DFT results

| crystal | system | theory | ionisation energy [eV] |
|---|---|---|---|
| zircon-type HfSiO4 | (110) surface plane, 9.4 Å film | DFT (PBE) | 7.9 |